Relaxed structures from a DFT study of P at the Σ11 (332)[1-10] symmetric tilt grain boundary in fcc Cu

They can include metastable forms and reference structures, such as a clean host or a free molecule. Learned potentials proposed many of the starting structures, and made any amorphous part.

A periodic cell (248 Cu and 1 P atoms), relaxed in r2SCAN with the first 40 atoms held:
249
Lattice="10.1135 0 0 5.0567 11.8591 0 0 0 24.1077" pbc="T T T"
Cu 1.264 0.145 0.593
Cu 3.793 0.145 0.593
Cu 6.321 0.145 0.593
Cu 8.849 0.145 0.593
Cu 2.528 2.314 0.646
Cu 5.057 2.314 0.646
Cu 7.585 2.314 0.646
Cu 10.113 2.314 0.646
Cu 3.793 4.415 1.07
Cu 6.321 4.415 1.07
Cu 8.849 4.415 1.07
Cu 11.377 4.415 1.07
Cu 5.057 6.715 1.414
Cu 7.585 6.715 1.414
Cu 10.113 6.715 1.414
Cu 12.641 6.715 1.414
Cu 6.321 8.959 1.498
Cu 8.849 8.959 1.498
Cu 11.377 8.959 1.498
Cu 13.906 8.959 1.498
Cu 3.793 3.03 22.609
Cu 6.321 3.03 22.609
Cu 8.849 3.03 22.609
Cu 11.377 3.03 22.609
Cu 2.528 0.786 22.694
Cu 5.057 0.786 22.694
Cu 7.585 0.786 22.694
Cu 10.113 0.786 22.694
Cu 6.321 10.344 23.037
Cu 8.849 10.344 23.037
Cu 11.377 10.344 23.037
Cu 13.906 10.344 23.037
Cu 3.793 6.074 23.515
Cu 6.321 6.074 23.515
Cu 8.849 6.074 23.515
Cu 11.377 6.074 23.515
Cu 5.057 8.244 23.462
Cu 7.585 8.244 23.462
Cu 10.113 8.244 23.462
Cu 12.641 8.244 23.462
Cu 5.057 10.94 2.352
Cu 7.586 10.941 2.355
Cu 10.114 10.941 2.358
Cu 12.641 10.941 2.354
Cu 1.266 1.301 2.686
Cu 3.795 1.299 2.692
Cu 6.321 1.3 2.691
Cu 8.85 1.302 2.685
Cu 2.53 3.441 2.975
Cu 5.057 3.441 2.975
Cu 7.584 3.441 2.975
Cu 10.114 3.441 2.973
Cu 3.792 5.639 3.287
Cu 6.322 5.639 3.287
Cu 8.85 5.641 3.288
Cu 11.378 5.64 3.288
Cu 5.058 7.86 3.577
Cu 7.589 7.865 3.577
Cu 10.115 7.87 3.578
Cu 12.641 7.864 3.576
Cu 6.322 9.91 4.162
Cu 8.85 9.921 4.176
Cu 11.378 9.921 4.176
Cu 13.906 9.911 4.162
Cu 2.529 0.212 4.594
Cu 5.057 0.213 4.607
Cu 7.585 0.212 4.592
Cu 10.113 0.21 4.585
Cu 1.266 2.394 4.898
Cu 3.796 2.396 4.905
Cu 6.32 2.395 4.905
Cu 8.849 2.394 4.897
Cu 2.53 4.576 5.195
Cu 5.059 4.577 5.194
Cu 7.587 4.576 5.194
Cu 10.115 4.575 5.192
Cu 3.794 6.757 5.512
Cu 6.327 6.756 5.512
Cu 8.855 6.761 5.513
Cu 11.378 6.761 5.513
Cu 5.059 8.862 6.005
Cu 7.591 8.866 6.012
Cu 10.116 8.876 6.019
Cu 12.64 8.865 6.012
Cu 6.323 10.967 6.484
Cu 8.85 10.986 6.52
Cu 11.382 10.985 6.519
Cu 13.908 10.967 6.483
Cu 2.535 1.317 6.808
Cu 5.061 1.324 6.833
Cu 7.586 1.317 6.805
Cu 10.117 1.311 6.796
Cu 3.802 3.513 7.111
Cu 6.322 3.513 7.109
Cu 8.853 3.504 7.102
Cu 11.385 3.504 7.103
Cu 2.531 5.674 7.433
Cu 5.062 5.677 7.432
Cu 7.593 5.673 7.432
Cu 10.118 5.669 7.427
Cu 3.795 7.818 7.848
Cu 6.327 7.818 7.848
Cu 8.858 7.818 7.857
Cu 11.376 7.818 7.857
Cu 5.059 9.858 8.437
Cu 7.59 9.864 8.447
Cu 12.641 9.863 8.447
Cu 10.116 9.88 8.461
Cu 1.271 0.215 8.675
Cu 8.849 0.213 8.673
Cu 3.796 0.255 8.738
Cu 6.326 0.255 8.737
Cu 2.561 2.475 9.006
Cu 5.064 2.474 9.043
Cu 7.567 2.474 9.004
Cu 10.121 2.453 8.993
Cu 8.848 4.591 9.348
Cu 11.387 4.593 9.348
Cu 3.8 4.605 9.361
Cu 6.322 4.604 9.36
Cu 5.06 6.819 9.677
Cu 7.585 6.812 9.675
Cu 10.117 6.794 9.676
Cu 12.649 6.815 9.677
Cu 3.792 8.789 10.564
Cu 6.325 8.787 10.565
Cu 8.856 8.775 10.553
Cu 11.374 8.774 10.555
Cu 5.061 10.999 10.59
Cu 7.61 11.007 10.605
Cu 10.118 11.03 10.618
Cu 12.625 11.007 10.605
Cu 1.381 1.417 10.792
Cu 8.753 1.415 10.788
Cu 3.833 1.49 10.948
Cu 6.3 1.49 10.948
Cu 2.552 3.591 11.427
Cu 5.062 3.597 11.437
Cu 7.573 3.591 11.427
Cu 10.119 3.622 11.351
Cu 3.801 5.778 11.464
Cu 6.324 5.778 11.463
Cu 8.849 5.766 11.46
Cu 11.389 5.765 11.461
P 10.121 1.675 12.524
Cu 6.372 11.642 12.624
Cu 13.861 11.646 12.624
Cu 8.864 11.694 12.622
Cu 11.368 11.694 12.623
Cu 5.058 9.506 12.704
Cu 7.595 9.52 12.698
Cu 10.116 9.522 12.686
Cu 12.637 9.521 12.697
Cu 3.79 7.431 13.141
Cu 6.323 7.43 13.139
Cu 8.848 7.436 13.122
Cu 11.38 7.436 13.122
Cu 2.546 5.178 13.489
Cu 5.061 5.169 13.486
Cu 7.577 5.174 13.487
Cu 10.117 5.204 13.494
Cu 3.811 2.945 13.622
Cu 6.313 2.943 13.621
Cu 1.312 3.041 13.79
Cu 8.809 3.035 13.794
Cu 2.547 0.902 14.424
Cu 5.058 0.916 14.396
Cu 7.569 0.902 14.425
Cu 10.114 0.803 14.56
Cu 8.85 10.553 14.737
Cu 11.379 10.553 14.739
Cu 6.332 10.516 14.762
Cu 13.895 10.515 14.761
Cu 10.114 8.415 15.035
Cu 5.058 8.399 15.058
Cu 7.592 8.4 15.05
Cu 12.635 8.399 15.05
Cu 3.8 6.227 15.384
Cu 6.317 6.227 15.384
Cu 8.848 6.226 15.378
Cu 11.382 6.225 15.378
Cu 2.545 4.029 15.706
Cu 5.058 4.018 15.681
Cu 7.572 4.029 15.703
Cu 10.116 4.045 15.745
Cu 3.795 1.943 16.233
Cu 6.32 1.944 16.232
Cu 1.274 1.943 16.279
Cu 8.842 1.945 16.278
Cu 5.058 11.614 16.721
Cu 7.581 11.639 16.665
Cu 10.115 11.645 16.654
Cu 12.649 11.639 16.666
Cu 6.326 9.447 16.989
Cu 13.906 9.447 16.987
Cu 8.852 9.465 16.97
Cu 11.381 9.465 16.97
Cu 5.058 7.281 17.296
Cu 7.588 7.28 17.287
Cu 10.115 7.285 17.279
Cu 12.642 7.279 17.288
Cu 3.797 5.098 17.619
Cu 6.321 5.099 17.617
Cu 8.846 5.104 17.63
Cu 11.385 5.103 17.631
Cu 2.537 2.976 18.106
Cu 5.058 2.974 18.087
Cu 7.579 2.978 18.104
Cu 10.115 2.978 18.116
Cu 1.268 0.861 18.607
Cu 3.792 0.86 18.58
Cu 6.322 0.86 18.579
Cu 8.847 0.863 18.606
Cu 5.059 10.517 18.919
Cu 7.585 10.53 18.896
Cu 10.115 10.531 18.89
Cu 12.646 10.53 18.895
Cu 3.792 8.345 19.204
Cu 6.324 8.345 19.205
Cu 8.851 8.352 19.194
Cu 11.378 8.353 19.195
Cu 5.058 6.169 19.523
Cu 7.585 6.173 19.524
Cu 10.114 6.175 19.522
Cu 12.644 6.173 19.526
Cu 3.798 4.01 19.942
Cu 6.318 4.01 19.941
Cu 8.847 4.011 19.947
Cu 11.381 4.011 19.948
Cu 2.532 1.954 20.536
Cu 5.057 1.951 20.527
Cu 7.583 1.954 20.535
Cu 10.114 1.956 20.54
Cu 6.323 11.581 20.819
Cu 8.851 11.585 20.808
Cu 11.379 11.585 20.807
Cu 13.907 11.582 20.818
Cu 5.058 9.381 21.133
Cu 7.586 9.389 21.123
Cu 10.114 9.39 21.123
Cu 12.642 9.39 21.124
Cu 3.793 7.246 21.425
Cu 6.322 7.246 21.425
Cu 8.85 7.25 21.423
Cu 11.377 7.25 21.423
Cu 2.53 5.02 21.758
Cu 5.057 5.019 21.759
Cu 7.583 5.02 21.757
Cu 10.114 5.021 21.757

A periodic cell (247 Cu and 1 P atoms), relaxed in r2SCAN with the first 40 atoms held:
248
Lattice="10.1135 0 0 5.0567 11.8591 0 0 0 24.1077" pbc="T T T"
Cu 1.264 0.145 0.593
Cu 3.793 0.145 0.593
Cu 6.321 0.145 0.593
Cu 8.849 0.145 0.593
Cu 2.528 2.314 0.646
Cu 5.057 2.314 0.646
Cu 7.585 2.314 0.646
Cu 10.113 2.314 0.646
Cu 3.793 4.415 1.07
Cu 6.321 4.415 1.07
Cu 8.849 4.415 1.07
Cu 11.377 4.415 1.07
Cu 5.057 6.715 1.414
Cu 7.585 6.715 1.414
Cu 10.113 6.715 1.414
Cu 12.641 6.715 1.414
Cu 6.321 8.959 1.498
Cu 8.849 8.959 1.498
Cu 11.377 8.959 1.498
Cu 13.906 8.959 1.498
Cu 3.793 3.03 22.609
Cu 6.321 3.03 22.609
Cu 8.849 3.03 22.609
Cu 11.377 3.03 22.609
Cu 2.528 0.786 22.694
Cu 5.057 0.786 22.694
Cu 7.585 0.786 22.694
Cu 10.113 0.786 22.694
Cu 6.321 10.344 23.037
Cu 8.849 10.344 23.037
Cu 11.377 10.344 23.037
Cu 13.906 10.344 23.037
Cu 3.793 6.074 23.515
Cu 6.321 6.074 23.515
Cu 8.849 6.074 23.515
Cu 11.377 6.074 23.515
Cu 5.057 8.244 23.462
Cu 7.585 8.244 23.462
Cu 10.113 8.244 23.462
Cu 12.641 8.244 23.462
Cu 5.058 10.945 2.369
Cu 7.584 10.944 2.368
Cu 10.113 10.946 2.366
Cu 12.642 10.946 2.366
Cu 1.264 1.311 2.698
Cu 3.792 1.31 2.696
Cu 6.322 1.31 2.695
Cu 8.85 1.31 2.695
Cu 2.528 3.455 2.986
Cu 5.056 3.454 2.986
Cu 7.585 3.455 2.985
Cu 10.113 3.455 2.985
Cu 3.792 5.655 3.3
Cu 6.321 5.654 3.298
Cu 8.85 5.656 3.299
Cu 11.378 5.656 3.301
Cu 5.057 7.884 3.582
Cu 7.587 7.884 3.58
Cu 10.115 7.884 3.582
Cu 12.643 7.885 3.583
Cu 6.322 9.931 4.2
Cu 8.85 9.934 4.193
Cu 11.378 9.936 4.193
Cu 13.906 9.934 4.194
Cu 2.529 0.233 4.61
Cu 5.057 0.234 4.611
Cu 7.587 0.234 4.611
Cu 10.114 0.233 4.611
Cu 1.265 2.42 4.924
Cu 3.792 2.417 4.916
Cu 6.321 2.416 4.918
Cu 8.851 2.417 4.916
Cu 2.529 4.601 5.216
Cu 5.058 4.599 5.213
Cu 7.587 4.599 5.212
Cu 10.115 4.601 5.214
Cu 3.793 6.79 5.531
Cu 6.323 6.793 5.52
Cu 8.854 6.79 5.529
Cu 11.38 6.791 5.53
Cu 5.052 8.892 6.046
Cu 7.592 8.891 6.046
Cu 10.118 8.896 6.042
Cu 12.641 8.896 6.043
Cu 6.322 11.01 6.526
Cu 8.85 11.013 6.527
Cu 11.379 11.015 6.528
Cu 13.908 11.013 6.528
Cu 2.529 1.348 6.836
Cu 5.057 1.349 6.838
Cu 7.588 1.349 6.838
Cu 10.116 1.348 6.837
Cu 3.796 3.531 7.131
Cu 6.324 3.532 7.136
Cu 8.851 3.531 7.13
Cu 11.379 3.539 7.146
Cu 5.063 5.717 7.442
Cu 7.585 5.718 7.442
Cu 2.529 5.715 7.458
Cu 10.118 5.715 7.457
Cu 3.778 7.854 7.909
Cu 6.322 7.861 7.885
Cu 8.868 7.854 7.908
Cu 11.38 7.86 7.904
Cu 5.058 9.918 8.47
Cu 7.585 9.916 8.47
Cu 10.112 9.928 8.467
Cu 12.645 9.929 8.467
Cu 1.265 0.283 8.744
Cu 3.79 0.288 8.748
Cu 6.322 0.291 8.749
Cu 8.854 0.289 8.749
Cu 2.533 2.485 9.061
Cu 5.059 2.482 9.068
Cu 7.586 2.482 9.069
Cu 10.112 2.485 9.063
Cu 3.818 4.627 9.343
Cu 8.826 4.626 9.343
Cu 6.322 4.628 9.36
Cu 11.38 4.627 9.373
Cu 5.056 6.848 9.708
Cu 7.588 6.85 9.707
Cu 10.138 6.846 9.765
Cu 12.623 6.844 9.765
Cu 6.321 8.848 10.545
Cu 3.795 8.853 10.545
Cu 8.847 8.851 10.547
Cu 11.379 8.918 10.511
Cu 5.06 11.086 10.637
Cu 7.585 11.085 10.637
Cu 10.107 11.104 10.636
Cu 12.651 11.105 10.636
Cu 1.268 1.504 10.966
Cu 3.791 1.52 10.984
Cu 6.325 1.511 10.979
Cu 8.86 1.52 10.984
Cu 2.535 3.599 11.407
Cu 5.066 3.601 11.415
Cu 7.583 3.601 11.415
Cu 10.113 3.6 11.41
P 11.379 5.655 11.467
Cu 3.82 5.761 11.473
Cu 6.323 5.775 11.47
Cu 8.825 5.764 11.472
Cu 6.322 11.725 12.647
Cu 8.851 11.716 12.647
Cu 11.379 11.72 12.646
Cu 13.907 11.718 12.648
Cu 10.118 9.547 12.687
Cu 12.64 9.548 12.687
Cu 5.062 9.556 12.694
Cu 7.582 9.555 12.694
Cu 11.377 7.397 12.966
Cu 6.322 7.446 13.122
Cu 3.822 7.459 13.112
Cu 8.821 7.457 13.114
Cu 3.793 2.889 13.55
Cu 8.853 2.888 13.55
Cu 2.528 5.142 13.459
Cu 5.061 5.131 13.477
Cu 7.582 5.132 13.476
Cu 10.112 5.144 13.459
Cu 1.267 2.873 13.586
Cu 6.323 2.888 13.565
Cu 2.534 0.899 14.427
Cu 5.057 0.906 14.421
Cu 7.588 0.905 14.422
Cu 10.112 0.898 14.428
Cu 6.321 10.547 14.75
Cu 8.853 10.544 14.747
Cu 13.903 10.544 14.747
Cu 11.378 10.552 14.747
Cu 5.058 8.407 15.041
Cu 7.585 8.407 15.041
Cu 10.129 8.389 14.989
Cu 12.626 8.389 14.99
Cu 3.79 6.208 15.342
Cu 8.85 6.207 15.341
Cu 11.376 6.21 15.334
Cu 6.321 6.205 15.355
Cu 2.53 3.98 15.621
Cu 5.06 3.974 15.638
Cu 7.585 3.973 15.637
Cu 10.115 3.98 15.62
Cu 1.266 1.923 16.24
Cu 3.794 1.923 16.241
Cu 6.322 1.919 16.242
Cu 8.851 1.923 16.241
Cu 5.058 11.626 16.671
Cu 7.588 11.626 16.67
Cu 10.115 11.626 16.667
Cu 12.644 11.626 16.668
Cu 6.323 9.447 16.975
Cu 8.858 9.442 16.959
Cu 11.379 9.441 16.956
Cu 13.901 9.441 16.96
Cu 10.115 7.267 17.25
Cu 5.055 7.264 17.265
Cu 7.587 7.265 17.264
Cu 12.641 7.267 17.251
Cu 3.794 5.075 17.572
Cu 6.322 5.074 17.577
Cu 8.851 5.075 17.57
Cu 11.38 5.077 17.568
Cu 2.529 2.967 18.077
Cu 5.057 2.963 18.083
Cu 7.586 2.964 18.082
Cu 10.115 2.967 18.076
Cu 1.264 0.853 18.588
Cu 3.792 0.852 18.588
Cu 6.321 0.851 18.586
Cu 8.85 0.852 18.587
Cu 5.055 10.515 18.893
Cu 7.588 10.515 18.893
Cu 10.115 10.515 18.891
Cu 12.641 10.515 18.891
Cu 3.79 8.335 19.183
Cu 6.32 8.333 19.187
Cu 8.85 8.335 19.182
Cu 11.377 8.335 19.18
Cu 5.055 6.155 19.494
Cu 7.585 6.155 19.494
Cu 10.113 6.157 19.487
Cu 12.641 6.156 19.488
Cu 3.792 4.004 19.924
Cu 6.32 4.004 19.924
Cu 8.85 4.005 19.922
Cu 11.377 4.004 19.921
Cu 2.527 1.951 20.528
Cu 5.056 1.95 20.529
Cu 7.585 1.951 20.529
Cu 10.113 1.952 20.528
Cu 6.321 11.576 20.808
Cu 8.849 11.578 20.81
Cu 11.377 11.578 20.808
Cu 13.906 11.578 20.809
Cu 5.056 9.377 21.121
Cu 7.585 9.377 21.12
Cu 10.114 9.378 21.12
Cu 12.641 9.378 21.12
Cu 3.792 7.235 21.409
Cu 6.321 7.234 21.41
Cu 8.85 7.235 21.408
Cu 11.378 7.235 21.407
Cu 2.528 5.018 21.742
Cu 5.056 5.016 21.745
Cu 7.585 5.015 21.745
Cu 10.114 5.017 21.742

A periodic cell (247 Cu and 1 P atoms), relaxed in r2SCAN with the first 40 atoms held:
248
Lattice="10.1135 0 0 5.0567 11.8591 0 0 0 24.1077" pbc="T T T"
Cu 1.264 0.145 0.593
Cu 3.793 0.145 0.593
Cu 6.321 0.145 0.593
Cu 8.849 0.145 0.593
Cu 2.528 2.314 0.646
Cu 5.057 2.314 0.646
Cu 7.585 2.314 0.646
Cu 10.113 2.314 0.646
Cu 3.793 4.415 1.07
Cu 6.321 4.415 1.07
Cu 8.849 4.415 1.07
Cu 11.377 4.415 1.07
Cu 5.057 6.715 1.414
Cu 7.585 6.715 1.414
Cu 10.113 6.715 1.414
Cu 12.641 6.715 1.414
Cu 6.321 8.959 1.498
Cu 8.849 8.959 1.498
Cu 11.377 8.959 1.498
Cu 13.906 8.959 1.498
Cu 3.793 3.03 22.609
Cu 6.321 3.03 22.609
Cu 8.849 3.03 22.609
Cu 11.377 3.03 22.609
Cu 2.528 0.786 22.694
Cu 5.057 0.786 22.694
Cu 7.585 0.786 22.694
Cu 10.113 0.786 22.694
Cu 6.321 10.344 23.037
Cu 8.849 10.344 23.037
Cu 11.377 10.344 23.037
Cu 13.906 10.344 23.037
Cu 3.793 6.074 23.515
Cu 6.321 6.074 23.515
Cu 8.849 6.074 23.515
Cu 11.377 6.074 23.515
Cu 5.057 8.244 23.462
Cu 7.585 8.244 23.462
Cu 10.113 8.244 23.462
Cu 12.641 8.244 23.462
Cu 5.057 10.943 2.362
Cu 7.585 10.943 2.363
Cu 10.114 10.943 2.363
Cu 12.642 10.943 2.364
Cu 1.265 1.302 2.695
Cu 3.793 1.302 2.697
Cu 6.322 1.302 2.698
Cu 8.85 1.303 2.696
Cu 2.53 3.445 2.982
Cu 5.058 3.445 2.984
Cu 7.585 3.445 2.984
Cu 10.113 3.445 2.982
Cu 3.794 5.644 3.296
Cu 6.322 5.642 3.299
Cu 8.849 5.644 3.295
Cu 11.378 5.645 3.295
Cu 5.059 7.873 3.58
Cu 7.586 7.873 3.58
Cu 10.115 7.873 3.581
Cu 12.644 7.873 3.581
Cu 6.321 9.926 4.186
Cu 8.849 9.924 4.182
Cu 11.378 9.926 4.186
Cu 13.907 9.924 4.182
Cu 2.528 0.219 4.61
Cu 5.058 0.219 4.613
Cu 7.586 0.22 4.612
Cu 10.115 0.219 4.609
Cu 1.265 2.4 4.913
Cu 3.794 2.4 4.918
Cu 6.322 2.401 4.919
Cu 8.85 2.401 4.917
Cu 2.53 4.581 5.208
Cu 5.057 4.579 5.215
Cu 7.588 4.578 5.214
Cu 10.115 4.581 5.207
Cu 3.796 6.771 5.52
Cu 6.323 6.77 5.521
Cu 8.849 6.771 5.518
Cu 11.38 6.771 5.521
Cu 5.058 8.879 6.028
Cu 7.585 8.88 6.028
Cu 10.114 8.881 6.028
Cu 12.643 8.88 6.029
Cu 6.321 10.995 6.535
Cu 8.85 10.989 6.522
Cu 11.379 10.992 6.534
Cu 13.906 10.989 6.522
Cu 2.532 1.325 6.834
Cu 5.061 1.329 6.839
Cu 7.586 1.329 6.84
Cu 10.114 1.326 6.834
Cu 3.793 3.505 7.14
Cu 6.324 3.509 7.138
Cu 8.854 3.506 7.139
Cu 11.38 3.512 7.129
Cu 2.536 5.69 7.436
Cu 5.059 5.686 7.444
Cu 7.586 5.685 7.443
Cu 10.109 5.689 7.435
Cu 3.796 7.836 7.871
Cu 6.322 7.832 7.871
Cu 8.848 7.835 7.87
Cu 11.379 7.83 7.869
Cu 5.058 9.887 8.468
Cu 7.583 9.888 8.466
Cu 10.115 9.882 8.476
Cu 12.639 9.882 8.477
Cu 3.813 0.245 8.733
Cu 8.832 0.245 8.733
Cu 1.266 0.264 8.759
Cu 6.322 0.26 8.753
Cu 2.539 2.465 9.058
Cu 5.06 2.461 9.073
Cu 7.587 2.461 9.074
Cu 10.106 2.465 9.059
Cu 11.377 4.641 9.337
Cu 3.791 4.604 9.363
Cu 6.32 4.603 9.364
Cu 8.851 4.603 9.362
Cu 5.058 6.821 9.697
Cu 7.587 6.819 9.696
Cu 10.112 6.829 9.697
Cu 12.646 6.83 9.698
Cu 3.794 8.803 10.573
Cu 6.321 8.804 10.562
Cu 8.849 8.802 10.574
Cu 11.378 8.811 10.563
Cu 5.043 11.022 10.628
Cu 7.607 11.021 10.627
Cu 10.119 11.053 10.638
Cu 12.643 11.053 10.639
P 1.267 1.573 10.855
Cu 3.781 1.474 10.976
Cu 6.324 1.495 10.984
Cu 8.867 1.476 10.982
Cu 2.521 3.566 11.448
Cu 5.053 3.585 11.428
Cu 7.593 3.585 11.427
Cu 10.125 3.567 11.45
Cu 3.788 5.749 11.466
Cu 8.861 5.749 11.466
Cu 6.324 5.759 11.466
Cu 11.381 5.752 11.462
Cu 1.268 0.03 12.542
Cu 11.382 11.7 12.646
Cu 10.12 9.531 12.703
Cu 12.641 9.531 12.704
Cu 5.072 9.574 12.697
Cu 7.574 9.575 12.697
Cu 8.876 11.687 12.656
Cu 13.888 11.688 12.657
Cu 3.801 7.448 13.106
Cu 8.841 7.448 13.105
Cu 11.378 7.431 13.119
Cu 6.321 7.456 13.103
Cu 2.532 5.149 13.477
Cu 10.116 5.148 13.477
Cu 5.062 5.157 13.476
Cu 7.586 5.156 13.475
Cu 3.807 2.931 13.623
Cu 6.325 2.922 13.584
Cu 8.842 2.928 13.618
Cu 1.267 2.942 13.683
Cu 2.543 0.911 14.421
Cu 5.062 0.917 14.414
Cu 7.583 0.916 14.414
Cu 10.104 0.912 14.42
Cu 6.322 10.603 14.679
Cu 8.853 10.556 14.761
Cu 11.379 10.554 14.752
Cu 13.904 10.556 14.761
Cu 5.064 8.429 15.024
Cu 7.581 8.429 15.024
Cu 10.112 8.411 15.034
Cu 12.646 8.411 15.034
Cu 6.322 6.232 15.35
Cu 3.796 6.228 15.352
Cu 8.848 6.228 15.352
Cu 11.379 6.223 15.359
Cu 2.537 4.008 15.668
Cu 5.065 4.005 15.657
Cu 7.583 4.006 15.656
Cu 10.11 4.009 15.666
Cu 1.266 1.938 16.232
Cu 3.797 1.939 16.238
Cu 6.324 1.939 16.235
Cu 8.849 1.94 16.236
Cu 5.06 11.641 16.665
Cu 7.586 11.64 16.666
Cu 10.115 11.644 16.667
Cu 12.643 11.644 16.667
Cu 6.324 9.477 16.942
Cu 8.852 9.459 16.973
Cu 11.381 9.458 16.97
Cu 13.909 9.459 16.972
Cu 5.059 7.288 17.262
Cu 7.586 7.288 17.262
Cu 10.114 7.281 17.27
Cu 12.644 7.281 17.27
Cu 3.797 5.095 17.587
Cu 6.324 5.099 17.585
Cu 8.85 5.096 17.587
Cu 11.38 5.094 17.591
Cu 2.53 2.975 18.083
Cu 5.06 2.977 18.082
Cu 7.586 2.978 18.081
Cu 10.115 2.975 18.082
Cu 1.264 0.864 18.583
Cu 3.792 0.864 18.586
Cu 6.321 0.865 18.586
Cu 8.849 0.865 18.585
Cu 5.059 10.528 18.892
Cu 7.586 10.528 18.893
Cu 10.114 10.529 18.893
Cu 12.643 10.529 18.893
Cu 3.792 8.348 19.19
Cu 8.848 8.348 19.189
Cu 11.377 8.347 19.191
Cu 6.32 8.354 19.177
Cu 5.056 6.172 19.498
Cu 7.585 6.172 19.499
Cu 10.113 6.169 19.503
Cu 12.641 6.169 19.503
Cu 3.793 4.012 19.924
Cu 6.321 4.015 19.923
Cu 8.849 4.012 19.924
Cu 11.378 4.012 19.926
Cu 2.528 1.958 20.53
Cu 5.057 1.959 20.53
Cu 7.584 1.959 20.53
Cu 10.113 1.957 20.53
Cu 6.322 11.585 20.806
Cu 8.85 11.586 20.809
Cu 11.378 11.586 20.808
Cu 13.907 11.586 20.808
Cu 5.058 9.385 21.121
Cu 7.585 9.385 21.121
Cu 10.113 9.387 21.121
Cu 12.642 9.387 21.12
Cu 3.793 7.244 21.415
Cu 6.321 7.244 21.409
Cu 8.85 7.244 21.414
Cu 11.378 7.243 21.416
Cu 2.529 5.019 21.747
Cu 5.058 5.02 21.745
Cu 7.585 5.02 21.745
Cu 10.114 5.019 21.747
